DFT results

With PBE, we obtain for a free-standing 2D crystal of GeBi₂Te₄ (remark: doubtful) an EA of 4.94 eV.